DFT results

crystal  symmetry  functional  E_form [eV per atom]  observed
CsNbSeBr4  C2  r2SCAN  -1.32  -
CdK2O6Se2  R-3m, No. 166  r2SCAN  -1.41  -
CsF6NaSi  F-43m, No. 216  HSE06  -3.21  -
O9Se4Zn2  P-1, No. 2  r2SCAN+rVV10  -0.98  -
Ba3O9Tm2U  C2/c, No. 15  r2SCAN  -3.56  -
GaRh3O6  R3  r2SCAN  -1.17  -
MoO3  Pc  r2SCAN  -2.06  MoO3 (molybdite, Pnma): formation enthalpy = -745.2 kJ/mol (298 K)
NiPb3Zr5  P6_3/mcm, No. 193  r2SCAN  -0.42  -